First-principles data

transition-state theory on HSE06-D3(BJ)//r²SCAN+rVV10 with a ωB97M-V cluster correction run on hydrogen-passivated Si(100)-2×1 surface with one H bonded to each dimer Si atom, reaction Si-H* + TaCl5 → Si-TaCl4* + HCl (ligand exchange on a hydrogen-ended surface), 1.18 nm² surface cell (remark: not checked against measurements) finished: log10 of the number of barrier crossings per second per free site from the gas at 1 Torr and 100 °C = -6.0, log10 of the number of barrier crossings per second per free site from the gas at 1 Torr and 200 °C = -4.5, log10 of the number of barrier crossings per second per free site from the gas at 1 Torr and 300 °C = -3.5, log10 of the number of barrier crossings per second per free site from the gas at 1 Torr and 400 °C = -2.8, base-10 log of the elementary-step rate constant, in s⁻¹, from the adsorbed initial state at 100 °C = -5.7, base-10 log of the elementary-step rate constant, in s⁻¹, from the adsorbed initial state at 200 °C = -1.8
rev-vdW-DF2 run on CH3C(C)CH adsorbed at the Al-terminated γ-TiAl(110) surface finished: Bader net charge Q_ads = -2.67 e, work-function difference between the surface with and without the adsorbate, one adsorbate per 1.37 nm² = -0.30 eV, highest unscaled harmonic adsorbate frequency ω_max = 3026 cm-1
RPBE run on Si substituting for Al at the coincidence interface of NiAl(110) with Si-terminated 3C-SiC(111), one solute atom per 1.16 nm², matched at 10:14 surface cells, rotated by 10.9°, SiC strained by 1.4% and -0.6% (remark: not checked against measurements; an idealized interface, with no sites tried inside the SiC) finished: energy of the solute at its most stable segregation site minus that on a substitutional site in bulk NiAl = -0.46 eV
ωB97M-V//r²SCAN+rVV10 run on β-ZrF4(100) with one added ZrF4 unit, reaction Zr(CH3)* + F* + CH4(g) → Zr(CH3)2* + HF(g) at the added Zr atom (originally bonded to 6 F), 1.54 nm² cell (remark: not checked against measurements) finished: reaction energy of the ligand's uptake = 2.35 eV
LAK ΔSCF on r²SCAN geometries run on TiN(111)/Hf0.5Zr0.5O2/TiN(111) heterostructure with an orthorhombic Hf0.5Zr0.5O2 layer, O atom (bonded to 2 Hf at 1.99 to 2.10 Å and 1 Zr at 2.13 Å; 3.6 Å into the orthorhombic Hf0.5Zr0.5O2 from the electrode's outer plane that the polarization points away from) in a stack (remark: atoms' shifts narrowly missed their lab check; one small model of the interface; the stack's own moments are left out; the shift's zero is unsure by a few tenths of an eV) finished: O 1s XPS chemical shift referenced to the mean line of atoms 3 to 5.5 Å from the metal in orthorhombic Hf0.5Zr0.5O2 = -0.04 eV
PBEsol (partly with r²SCAN force constants) + T-matrix and Boltzmann transport run on beta-SiC, C-site Er, q = +3, Er relaxed off-site to a vacancy–interstitial-like geometry, no electron–phonon scattering, defect density 1e20 cm⁻³ (remark: the same calculation in r2SCAN missed its lab check on dopants that give free carriers; the defect's scattering is probably a little low; from a small supercell, whose images affect the defect strongly) finished: mean phonon-defect scattering rate τ⁻¹ at 2 THz from the force-constant perturbation V_K alone = 0.63 ns⁻¹, mean phonon-defect scattering rate τ⁻¹ at 3 THz from the force-constant perturbation V_K alone = 6.9 ns⁻¹, mean phonon-defect scattering rate τ⁻¹ at 4 THz from the force-constant perturbation V_K alone = 210 ns⁻¹, mean phonon-defect scattering rate τ⁻¹ at 6 THz from the force-constant perturbation V_K alone = 170 ns⁻¹, mean phonon-defect scattering rate τ⁻¹ at 8 THz from the force-constant perturbation V_K alone = 200 ns⁻¹, mean phonon-defect scattering rate τ⁻¹ at 12 THz from the force-constant perturbation V_K alone = 190 ns⁻¹
r²SCAN+rVV10//rev-vdW-DF2 run on elementary step W(OH)* → W* + OH* on the Si-terminated (112) surface of the tetragonal polymorph of WSi2 (remark: this method puts whole depositions too far uphill) finished: reaction energy for separately adsorbed reactants and products = 0.62 eV
r²SCAN+rVV10 run on hydroxylated α-Al2O3(0001) slab bearing 15.3 bridging OH per square nanometer of surface, band of the O-H stretch of hydrogen-bonded OH bonded to two Al (one mode per cell) at the reacting site before the step O-H* + SiMe3Cl → O-SiMe3* + HCl, 1.4 nm² supercell (remark: such values missed their lab check in r2SCAN+rVV10) finished: ω_harm = 3584 cm-1, ν̃_harm with H replaced by ²H = 2609 cm-1
RPBE ΔSCF on r²SCAN+rVV10 geometries run on bare Ru(0001) surface, Hf atom (bonded to 10 C and 2 Cl, and to Ru of the surface) of intact adsorbed HfCp2Cl2, at a coverage of 0.99/nm² (remark: not checked against measurements; at best metastable, as a reacted form is lower; less sure for a transition metal in a compound) finished: core-level Hf 4f7/2 binding-energy shift (relative to Hf bonded to 2 Cl and 10 C in gaseous HfCp2Cl2, after adding the adsorbate-free surface's work function) = -0.99 eV
HSE06 on r²SCAN geometries run on amorphous In-Zn oxide (In:Zn = 1:3), O atom (bonded to 1 In and 3 Zn; to 2 In and 2 Zn without the defect; 2.40 Å from the defect) at an O vacancy holding one H (charge +1; as H on metal; the missing O was bonded to 1 In and 3 Zn; nearest metals In at 1.9 Å, Zn at 2.0 Å, Zn at 2.0 Å, Zn at 2.3 Å and Zn at 3.4 Å) (remark: such values missed their lab check; a learned potential made the glass; includes a lasting rearrangement of the glass) finished: C_Q(¹⁷O) = -1.37 MHz
CCSD(T)//PBE0-D3(BJ) run on gas-phase reaction SiMe3(OEt) + NH3 → SiMe3(NH2) + EtOH (remark: not checked against measurements) finished: enthalpy of reaction at 298 K = 52.8 kJ mol⁻¹
optB88-vdW//rev-vdW-DF2 run on the reaction SiHN(C(CH3)(NCH(CH3)2))(CH(CH3)2)* → SiN(C(CH3)(NCH(CH3)2))(CH(CH3)2)* + H* on Co/Si-terminated CoSi(100) (remark: not checked against measurements) finished: reaction energy for separately adsorbed reactants and products = 0.25 eV
transition-state theory on ωB97M-V//r²SCAN+rVV10 run on a-Ta2O5 with a surface OH coverage of 4.7 per nm², reaction Ru(EtCp)2 → Ru(EtCp)* + EtCp* (Ru(EtCp)2 = bis(ethylcyclopentadienyl)ruthenium), 1.27 nm² supercell, gas pressure 10 Pa (remark: r2SCAN+rVV10 missed its lab check on sticking probabilities; a lower path may exist; one patch of a glass that a learned potential made; the slab has a lower form; with estimated vibrations) finished: log10 of the rate constant from the adsorbed state in s⁻¹ at 250 °C = -18.0
transition-state theory on rev-vdW-DF2//r²SCAN+rVV10 (no better than guessing on published processes) run on bare W(110) versus amorphous HfO2 with 6.7 OH per nm², initial uptake of tetrakis(dimethylamido)hafnium after the inhibitor 1,3-dimethylimidazol-2-ylidene (100 Pa; a layer with a one-molecule gap in each cell wherever it stays), precursor at 10 Pa (remark: this method missed its lab check on sticking probabilities; first steps on ideal surfaces, not a film's selectivity; one patch of a glass that a learned potential made; this approach missed its lab check on selectivity; uptake on W(110) is rough) finished: log10 of the ratio of the uptake rate on W(110) to that on HfO2 at 150 °C = -8.0, log10 of the ratio of the uptake rate on W(110) to that on HfO2 at 250 °C = -8.5, log10 of the ratio of the uptake rate on W(110) to that on HfO2 at 350 °C = -8.7
ωB97M-V//ωB97X-D3(BJ) run on gaseous SiMe3(O2CH), name: (formato)trimethylsilane finished: O(2p) character of the hole left by vertical ionisation = 82 %, H(1s) character of the hole left by vertical ionisation = 10 %, C(2p) character of the hole left by vertical ionisation = 6 %, rms radius of the orbital vacated by ionization without geometry relaxation = 1.6 angstrom
DFT-LDA run on Lu-doped tetragonal (P42/nmc) Hf0.5Zr0.5O2 with Lu on 6.25% of cation sites and compensating vacancies on 1.56% of O sites, in-plane lattice fixed to the polar phase's (111) plane at 0% biaxial strain, most stable orientation of this phase, one Hf15Zr15Lu2O63 special quasirandom structure (remark: not checked against measurements) finished: mean high-frequency relative permittivity = 5.34